crystal	space group	case	theory	remark	result
the gas-phase dissociation Ge(dmae)2 → Ge(dmae) + dmae	-	dmae: 2-dimethylaminoethoxo	r2SCAN-D4//ωB97X-D3(BJ)	not checked against measurements	D_0 3.73 eV
amorphous indium-zinc oxide (5:1 In:Zn)	-	hydroxyl's H at interstitial H (charge +1)	LAK on r2SCAN geometries	such values missed their lab check, which had only other elements; a learned potential made the glass; some sites include a lasting rearrangement of the glass	mean abs(C_Q) for ²H over 28 sites 0.228 MHz; min abs(C_Q) for ²H over 28 sites 0.134 MHz; upper end of the range of ²H C_Q magnitudes at 28 sites 0.309 MHz; 1σ variation over 28 sites in the unsigned ²H NMR quadrupolar coupling C_Q 0.049 MHz; absolute ²H quadrupole coupling constant C_Q, averaged over the 6 sites where the attached O is coordinated by 2 In and 1 Zn 0.237 MHz; mean ²H abs(C_Q), 17 sites whose O is bonded to 3 In 0.221 MHz
bare NiAl(110)	-	C atom (in a molecule with no bond to the surface; bonded to 3 H and C) of intact adsorbed Pt(MeCp)Me3, coverage 1.08 per nm²	r2SCAN+rVV10	-	shortest C–H bond 1.09 angstrom; d_max(C–H) 1.10 angstrom; C–C bond length 1.49 angstrom; vertical offset Δz from the highest non-H atom of the pre-adsorption surface 3.5 angstrom
polar orthorhombic (Pca21) Hf0.5Zr0.5O2 with Mg on 6.25% of the cation sites and Ta on 12.5% of the cation sites	-	stress-free, one quasi-random Hf13Zr13Ta4Mg2O64 cell, single domain, axis 1 the long one and 3 along the polarization as counted from fluorite	r²SCAN	not checked against measurements	elastic constant C11 321 GPa; elastic constant C22 384 GPa; elastic constant C33 380 GPa; elastic constant C23 122 GPa; elastic constant C13 85 GPa; elastic constant C12 122 GPa
reaction [CH3][N]1[Si]2[N]([CH3])[C]12[CH3]* → cyclo[C(CH3)(NCH3)N(CH3)Si]* on Ni/Si-terminated NiSi(010) (axes b < a < c)	-	-	r2SCAN+rVV10//rev-vdW-DF2	not checked against measurements; a bond is so stretched that an adsorbate may be little more than its pieces	reaction energy E_rxn, non-interacting separate adsorbates 0.12 eV
the gas-phase ligand exchange Ir(EtCp)(cod) + AlCl3 → Ir(cod)Cl + Al(EtCp)Cl2	-	cod: 1,5-cyclooctadiene	collision-limit rate theory on PW6B95-D3(BJ)//ωB97X-D3(BJ)	not checked against measurements; no saddle was found, and the real rate may be far lower; one step's saddle wasn't found in DFT	common logarithm of an upper bound on the second-order rate coefficient in cm³ molecule⁻¹ s⁻¹ at 100 °C in the infinite-pressure limit -27.6; common logarithm of an upper bound on the second-order rate coefficient in cm³ molecule⁻¹ s⁻¹ at 200 °C in the infinite-pressure limit -23.4; common logarithm of an upper bound on the second-order rate coefficient in cm³ molecule⁻¹ s⁻¹ at 300 °C in the infinite-pressure limit -20.7; common logarithm of an upper bound on the second-order rate coefficient in cm³ molecule⁻¹ s⁻¹ at 400 °C in the infinite-pressure limit -18.7
monoclinic Ga2O3	-	complex of oxygen-site nitrogen and an interstitial hydrogen atom, 3-fold Ga-coordinated O site, mean distance 1.87 Å, total magnetic moment 1 μB for q = +1 and 0 μB for q = 0, metastable configuration for q = +1	HSE	one charge is never the lowest (negative U); from an extrapolated curve; such barriers missed their lab check, and real ones can be far lower	E_b (Marcus), electron capture, q = +1 1.32 eV
monoclinic HfO2	-	complex of hafnium-site indium and hafnium-site tin, 0 charge state, S = 1/2, symmetry close to C1	r2SCAN on HSE06 geometries	a lower, rearranged state exists	total spin-up minus spin-down population of the Hf atoms -0.04 electrons; total spin-up minus spin-down population of the In atoms -0.01 electrons; total spin-up minus spin-down population of the O atoms 1.04 electrons; total spin-up minus spin-down population of the Sn atoms 0.00 electrons
polar orthorhombic Hf0.5Zr0.5O2 (space group 29) with cation-site Ba at 3.12% and compensating O vacancies on 1.56% of the O sublattice	-	epitaxially strained to the (111) plane of the polar phase at -2% biaxial strain, in its own lowest-energy orientation, single Zr16Hf15BaO63 SQS	r2SCAN+rVV10	not checked against measurements	shortest pseudocubic lattice parameter 5.007 angstrom; intermediate pseudocubic lattice constant 5.051 angstrom; longest pseudocubic lattice parameter 5.225 angstrom
first transition state in the aqueous cleavage of the Zn-O bond of Zn(OH)(H2O)2-OIn(OH)2(H2O) (a cluster model of an oxide of In, Ga, Zn or Sn, such as IGZO or ITO) by oxalic acid	-	3 further explicit waters, etchant at 1 mol/L, a path on which the metal first binds the new group; at this point: Zn-O forms	B3LYP-D4/C-PCM	-	forming Zn–O bond distance 2.456 angstrom; ∠(incoming group···central atom–leaving group) 88 degrees
single Au adatom at a close-packed step on Au(100)	-	-	transition-state theory on r2SCAN+rVV10	this method missed its lab check on barriers	rate constant k(25 °C) per path for terrace hops 11 s⁻¹; rate constant k(100 °C) per path for terrace hops 2000 s⁻¹; rate constant k(250 °C) per path for terrace hops 790000 s⁻¹; rate constant k(400 °C) per path for terrace hops 2.1e+07 s⁻¹
amorphous InGaZnO4 surface with 6.9 OH groups per nm²	-	band of the Ga-O stretch of O bonded to Al, Ga and In (mixed with the Al-O stretch of O bonded to Al, Ga and In; skeletal bend at In bonded to five O; one mode per cell) at the reacting site after the step O-H* + AlMe3 → O-AlMe2* + CH4, lateral cell size 1.2 nm²	GGA-PBEsol	one small patch, and a learned potential made the glass; the product may have lower forms	mean internuclear distance r of the bonds taking part in the stretch 1.818 angstrom
polar orthorhombic HfO2 (space group 29) with cation-site Al at 12.5% and compensating O vacancies on 3.12% of the O sublattice	-	epitaxially strained to the (001) plane of the polar phase at 0% biaxial strain, in its own lowest-energy orientation, single Hf28Al4O62 SQS	LDA	not checked against measurements; a more distorted form of the stress-free polar phase is lower	energy relative to the polar orthorhombic Pca2_1 film 0.0 meV per formula unit
amorphous In-Ga-Zn oxide (In:Ga:Zn = 2:1:2)	-	O atom (bonded to 2 In and 2 Zn; 3.50 Å from the defect) at interstitial H (charge +1; as a hydroxyl; nearest metals Zn at 2.5 Å, Zn at 2.6 Å, In at 2.8 Å, In at 2.8 Å and In at 3.2 Å)	r²SCAN	not checked against measurements; a learned potential made the glass; includes a lasting rearrangement of the glass; without the cell's charged background, about 0.2 eV higher per unit of positive charge; with the core hole its sign may differ	O 1s XPS binding energy shift (initial-state approximation) referenced to the mean of all O sites in the defect-free film 0.11 eV; initial-state chemical shift of the O 1s XPS binding energy from the same atom's defect-free value 0.49 eV
a bilayer of MoSSe (Se-Mo-S from the bottom) on MoSSe (S-Mo-Se from the bottom) in AbA BcB stacking	-	under a vertical pressure of 4 GPa, sites lettered from the bottom, anions in capitals	HSE06 on r2SCAN+rVV10 geometries	not checked against measurements	VBM at Γ relative to the vacuum level above -6.118 eV; VBM weight on layer 1 from the bottom 44 %; VBM weight on layer 2 from the bottom 56 %; vacuum-aligned CBM at K (top-side vacuum reference) -4.530 eV; layer 1 character of the conduction-band minimum (bottom layer = 1) 100 %; layer 2 character of the conduction-band minimum (bottom layer = 1) 0.00 %
the gas-phase silylation Ru(C2H5)Cp(CO)2 + SiH2Cl2 → Ru(SiHCl2)Cp(CO)2 + C2H6	-	-	transition-state theory with Eckart tunneling on ωB97M-V//ωB97X-D3(BJ)	not checked against measurements; part of the path wasn't followed, so the barrier may be higher; a lower saddle may exist	log10(k_∞/cm³ molecule⁻¹ s⁻¹) at 100 °C -38.0; log10(k_∞/cm³ molecule⁻¹ s⁻¹) at 200 °C -33.2; log10(k_∞/cm³ molecule⁻¹ s⁻¹) at 300 °C -30.1; log10(k_∞/cm³ molecule⁻¹ s⁻¹) at 400 °C -27.9
(10-14) MnCl2	-	reaction Mn* + Cl* + CH3COOH(g) → Mn(CH3COO)* + HCl(g) at a top Mn atom (originally bonded to 5 Cl), lateral cell area of 1.58 nm²	ωB97M-V//r2SCAN+rVV10	not checked against measurements	reaction energy for uptake of the ligand 0.04 eV
NbAl3	I4/mmm	cleavage on the (101) plane, D022 structure, cut between atomic planes 0.87 Å apart, with Al outermost on both sides	r²SCAN	not checked against measurements; r2SCAN probably overstates the clean faces' magnetism	relaxed work of separation W_sep in the 1×1 surface cell (both surfaces combined) 4.60 J/m²; rigid W_sep (both faces together, unrelaxed) 4.70 J/m²; critical cleavage stress σ_c for rigid separation 28.7 GPa; separation δ at maximum traction 0.67 angstrom; ideal work of separation per severed bond (no relaxation) 0.53 eV
SiH3Cl adsorbed on Ru/Si-terminated CsCl-type RuSi(110) precovered with 6.2 CO per nm²	-	0.97 nm² cell	rev-vdW-DF2	this method missed its lab check on clean surfaces; it may split as it lands; an adsorbed state may be short-lived	ΔE_ads relative to the clean surface (positive = weaker adsorption) 0.63 eV
reaction Si3H8* → SiH3SiH2* + SiH3* on Si-terminated IrSi(011) (axes b < a < c) precovered with 5.1 F per nm²	-	simulation cell of 1.57 nm² in the surface plane	r2SCAN+rVV10//rev-vdW-DF2	the same calculation in rev-vdW-DF2 missed its lab check on clean surfaces' barriers; a bond is so stretched that an adsorbate may be little more than its pieces; the surface itself rearranges; only an estimate, as no saddle converged; further bonds break past the saddle	reverse barrier referenced to the products adsorbed separately 3.43 eV
m-ZrO2	-	complex of zirconium-site calcium and zirconium-site tantalum, 0 charge state, S = 1/2, symmetry close to C1	DD-PBE0 on HSE06 geometries	this charge is never the stable one	total spin-up minus spin-down population of the Ca atoms 0.00 electrons; total spin-up minus spin-down population of the O atoms 1.03 electrons; total spin-up minus spin-down population of the Ta atoms 0.00 electrons; total spin-up minus spin-down population of the Zr atoms -0.03 electrons
shorted capacitor of wurtzite Al0.67Sc0.33N (0001) on Pt(111) and under Nb-ended NbN(111)	-	8 cation planes thick, ordered alloy with zigzag chains of the rarer cation, fcc Pt and rock-salt NbN strained to fit the film, abrupt single-domain model, polarized away from the top interface	r2SCAN+rVV10	not checked against measurements; the top electrode is strained by up to 5.0%	out-of-plane electric field in the film (negative when opposite to the polarization) 5.8 MV/cm
reaction Cu(P(CH3)3)(Cp)* → Cu(cyclo[CCHCHCHCH])(P(CH3)3)* + H* on Al-terminated θ-CuAl2(001) precovered with 21.9 Cu per nm²	-	simulation cell of 1.83 nm² in the surface plane	harmonic transition-state theory on RPBE//rev-vdW-DF2	the layer has a lower arrangement that the search missed; the surface itself rearranges; the layer is metastable; may be too fast, as any rise to the separated fragments isn't counted	log10 of the reactive uptake coefficient per gas-surface collision at T = 300 °C -11.1
gas-phase dissociative ionization e⁻ + TeH(NEt2) → TeH + NEt2⁺ (rearranged) + 2 e⁻	-	-	r2SCAN-D4//ωB97X-D3(BJ)	not checked against measurements	E_th (thermochemical, 0 K) 6.66 eV
InP(110) + 5.4 I/nm² (adsorbed on the bare surface)	-	lateral cell area of 1.47 nm²	rev-vdW-DF2//r2SCAN+rVV10	a rebuilt layer, which a real surface needn't reach; r2SCAN+rVV10 missed its lab check on level shifts	vacuum level shift relative to the unmodified surface, referenced to the electrostatic potential deep in the slab 0.96 eV
HfSiO4	I4_1/amd	hafnium-site iron, charge -2, spin 2, about D2d symmetry, nucleus: Si with 4 O at 1.60 to 1.64 Å, 2.99 Å from the atom with the most spin, mean of 2 alike	DD-PBE0 on HSE06 geometries	-	net unpaired spin inside the atomic Voronoi polyhedron 0.000 electrons
wurtzite-type Zn0.67Mg0.33O(0001) capacitor with Rh-terminated RhAl(001) electrodes at zero bias	-	monodomain layer 8 cation planes thick, lower-fraction cation ordered into zigzag chains, abrupt junctions, RhAl (CsCl prototype) strained to be commensurate with the layer	LDA on r2SCAN+rVV10 geometries	the same calculation in HSE06 missed its lab check; the electrode is strained by up to 5.8%; a band edge may be pinned at the Fermi level	electron barrier height for polarization directed away from the interface 0.00 eV; E_C − E_F at the interface that the polarisation points towards 0.27 eV; p-type SBH (polarization away from the interface) 1.66 eV; p-type Schottky barrier with polarisation pointing towards the interface 1.39 eV
α-cristobalite SiO2(101) surface with 4.9 single silanol groups/nm²	-	reaction O-SnCl3* + NH3 → O-SnCl2(NH2)* + HCl (co-reactant's ligand exchange; following O-H* + SnCl4 → O-SnCl3* + HCl; the grafted Sn is bonded to one O of the surface), periodic cell with a 1.63 nm² cross section	r2SCAN+rVV10	-	TS bond length of the new Sn-N bond 2.04 angstrom; TS bond length of the new H-O bond 1.03 angstrom; TS bond length of the new H-Cl bond 1.40 angstrom; saddle-point distance R(N···H) of the bond broken in the reaction 1.64 angstrom; saddle-point distance R(O···H) of the bond broken in the reaction 1.43 angstrom; saddle-point distance R(Sn···Cl) of the bond broken in the reaction 3.39 angstrom
(0001) surface of β-Si3N4 with NH2 and NH coverages of 6.0 and 6.0 nm⁻²	-	C atom (in C2CoNO3; bonded to O and Co; one of 2 alike) of the adsorbed product of the step Co(CO)3(NO) → Co(CO)2(NO)* + CO, surface concentration Γ = 0.67 nm⁻²	r2SCAN+rVV10	the product may have lower forms	r(C-O) 1.15 angstrom; r(C-Co) 1.76 angstrom; vertical offset Δz from the highest non-H atom of the pre-adsorption surface 2.7 angstrom
amorphous indium-gallium oxide (1:5 In:Ga)	-	O atom (bonded to 3 Ga at 1.84 to 2.02 Å), no defects, quench #3	r2SCAN with semicore states	such values missed their lab check; a learned potential made the glass	¹⁷O C_Q 3.93 MHz
H-terminated Si(100)-(2×1) (one H per dimer atom)	-	band of the Si-H stretch of SiH bonded to three Si (6 modes per cell) at the reacting site before the step Si-H* + Ru(EtCp)(dmpd) → Si-Ru(EtCp)* + Hdmpd (dmpd = 2,4-dimethylpentadienyl), lateral cell size 1.2 nm²	rev-vdW-DF2	not checked against measurements	absolute IR intensity A per cell (E-field perpendicular to the surface) 100 km/mol
Si on C's site near the interface of nitrided SiO2 on the polar faces of 4H-SiC	-	0.4 Å into the 4H-SiC from interface 2, the C face, (000-1), of 4H-SiC against nitrided SiO2, at a site bonded to 1 O + 3 Si, Fermi level at the VBM of 4H-SiC, against Si and graphite	r²SCAN	one site in one model; includes a wider rearrangement of the stack; not converged with the cell's size; not checked against measurements	E_f (q = +2) 0.98 eV